DFT results

Q: What does r2SCAN+rVV10 give for polar orthorhombic (Pca21) HfO2 with Al on 6.25% of the cation sites, Ti on 3.12% of the cation sites and compensating vacancies on 1.56% of the O sites (stress-free, one quasi-random Hf29Al2TiO63 cell, single domain, axis 1 the long one and 3 along the polarization as counted from fluorite)?
A: The clamped-ion contribution to the piezoelectric constant e33 is 0.55 C/m², the piezoelectric tensor component e33, internal-displacement contribution is -2.15 C/m² and the clamped-ion elastic constant C33 is 461 GPa.

Task: estimate the r2SCAN+rVV10 result for wurtzite-structure GaN with 25% of its cation sites occupied by Gd (zero external stress, random alloy modelled by one Ga36Gd12N48 SQS, no domain walls).
Answer: clamped-ion contribution to the piezoelectric constant e33 -0.87 C/m², piezoelectric tensor component e33, internal-displacement contribution 2.30 C/m² and clamped-ion elastic constant C33 361 GPa

Task: estimate the r2SCAN+rVV10 result for wurtzite GaN alloyed with Ca and Hf at 8.33% and 8.33% of the cation sites, respectively ((0001) film, -2% biaxial strain, one Ga40Ca4Hf4N48 SQS, single-domain).
Answer: clamped-ion contribution to the piezoelectric constant e33 -0.92 C/m², piezoelectric tensor component e33, internal-displacement contribution 1.67 C/m² and clamped-ion elastic constant C33 433 GPa

Q: What does r2SCAN+rVV10 give for wurtzite GaN ((0001) film at +3% biaxial strain, single domain)?
A: The clamped-ion contribution to the piezoelectric constant e33 is -0.76 C/m², the piezoelectric tensor component e33, internal-displacement contribution is 1.90 C/m² and the clamped-ion elastic constant C33 is 419 GPa.

Q: What does r2SCAN+rVV10 give for wurtzite GaN with La on 8.33% of the cation sites ((0001) film at +2% biaxial strain, one quasi-random Ga44La4N48 cell, single domain)?
A: The clamped-ion contribution to the piezoelectric constant e33 is -0.84 C/m², the piezoelectric tensor component e33, internal-displacement contribution is 2.00 C/m² and the clamped-ion elastic constant C33 is 389 GPa.

Q: What does r2SCAN+rVV10 give for polar orthorhombic (Pca21) HfO2 with Gd on 6.25% of the cation sites and compensating vacancies on 1.56% of the O sites ((001) film at -2% biaxial strain, one quasi-random Hf30Gd2O63 cell, single domain, axis 1 the long one and 3 along the polarization as counted from fluorite)?
A: The clamped-ion contribution to the piezoelectric constant e33 is 0.62 C/m², the piezoelectric tensor component e33, internal-displacement contribution is -1.57 C/m² and the clamped-ion elastic constant C33 is 462 GPa.

Task: estimate the r2SCAN+rVV10 result for polar o-ZrO2 with 6.25% of the cations replaced by Mg and 3.12% of the O sites left vacant as compensation (at zero stress, single quasirandom Zr30Mg2O62 supercell without domain walls, tensor axes: 1 long axis, 3 along P (P = 0 in fluorite)).
Answer: clamped-ion contribution to the piezoelectric constant e33 0.53 C/m², piezoelectric tensor component e33, internal-displacement contribution -1.17 C/m² and clamped-ion elastic constant C33 427 GPa

Task: estimate the r2SCAN+rVV10 result for polar o-ZrO2 with 6.25% of the cations replaced by Mg and 3.12% of the O sites left vacant as compensation (single-domain (001) epitaxial film at 0% in-plane biaxial strain, single Zr30Mg2O62 SQS, 1 ∥ long axis, 3 ∥ polarization defined relative to the fluorite phase) (remark: the polar phase is strongly distorted).
Answer: clamped-ion contribution to the piezoelectric constant e33 0.48 C/m², piezoelectric tensor component e33, internal-displacement contribution -0.80 C/m² and clamped-ion elastic constant C33 433 GPa

Task: estimate the r2SCAN+rVV10 result for cation-codoped polar orthorhombic ZrO2 containing Y (12.5% of cation sites) and Mo (6.25% of cation sites) (at zero stress, single quasirandom Zr26Y4Mo2O64 supercell without domain walls, tensor axes: 1 long axis, 3 along P (P = 0 in fluorite)).
Answer: clamped-ion contribution to the piezoelectric constant e33 0.62 C/m², piezoelectric tensor component e33, internal-displacement contribution -2.59 C/m² and clamped-ion elastic constant C33 416 GPa

Task: estimate the r2SCAN+rVV10 result for HfO2 in the polar orthorhombic Pca2_1 structure with Al replacing 12.5% and Ge replacing 6.25% of the cations, charge-balanced by vacancies on 3.12% of the O sites (at zero stress, single quasirandom Hf26Al4Ge2O62 supercell without domain walls, tensor axes: 1 long axis, 3 along P (P = 0 in fluorite)) (remark: the polar phase is strongly distorted).
Answer: clamped-ion contribution to the piezoelectric constant e33 0.35 C/m², piezoelectric tensor component e33, internal-displacement contribution -1.47 C/m² and clamped-ion elastic constant C33 462 GPa

Task: estimate the r2SCAN+rVV10 result for wurtzite Ga0.75Sc0.25N with La on 16.7% of the cation sites (stress-free, one quasi-random Ga28Sc12La8N48 cell, single domain).
Answer: clamped-ion contribution to the piezoelectric constant e33 -0.91 C/m², piezoelectric tensor component e33, internal-displacement contribution 2.59 C/m² and clamped-ion elastic constant C33 314 GPa

Task: estimate the r2SCAN+rVV10 result for wurtzite-structure AlN with 25% of its cation sites occupied by B (zero external stress, random alloy modelled by one Al36B12N48 SQS, no domain walls).
Answer: clamped-ion contribution to the piezoelectric constant e33 -0.50 C/m², piezoelectric tensor component e33, internal-displacement contribution 1.55 C/m² and clamped-ion elastic constant C33 520 GPa

Task: estimate the r2SCAN+rVV10 result for wurtzite Al0.75Sc0.25N with Hf on 6.25% of the cation sites and compensating vacancies on 2.08% of the cation sites ((0001) film at -2% biaxial strain, one quasi-random Al32Sc12Hf3N48 cell, single domain).
Answer: clamped-ion contribution to the piezoelectric constant e33 -0.55 C/m², piezoelectric tensor component e33, internal-displacement contribution 2.80 C/m² and clamped-ion elastic constant C33 407 GPa

Q: What does r2SCAN+rVV10 give for cation-codoped polar orthorhombic ZrO2 containing La (6.25% of cation sites) and Ta (6.25% of cation sites) (single-domain (001) epitaxial film at -2% in-plane biaxial strain, single Zr28La2Ta2O64 SQS, 1 ∥ long axis, 3 ∥ polarization defined relative to the fluorite phase)?
A: The clamped-ion contribution to the piezoelectric constant e33 is 0.69 C/m², the piezoelectric tensor component e33, internal-displacement contribution is -1.98 C/m² and the clamped-ion elastic constant C33 is 435 GPa.

Q: What does r2SCAN+rVV10 give for wurtzite-structure Al0.67Sc0.33N with 8.33% of its cation sites occupied by Y ((0001) film, -1% biaxial strain, one Al28Sc16Y4N48 SQS, single-domain)?
A: The clamped-ion contribution to the piezoelectric constant e33 is -0.56 C/m², the piezoelectric tensor component e33, internal-displacement contribution is 2.84 C/m² and the clamped-ion elastic constant C33 is 357 GPa.

Task: estimate the r2SCAN+rVV10 result for wurtzite ZnO alloyed with Li and Al at 25% and 25% of the cation sites, respectively (zero external stress, random alloy modelled by one Zn24Li12Al12O48 SQS, no domain walls).
Answer: clamped-ion contribution to the piezoelectric constant e33 -0.42 C/m², piezoelectric tensor component e33, internal-displacement contribution 1.77 C/m² and clamped-ion elastic constant C33 323 GPa